Calculated properties

At the DFT-r2SCAN level, the (001) F7Mn2Tl3 surface (space group #139) shows an ionization energy of 4.18 eV.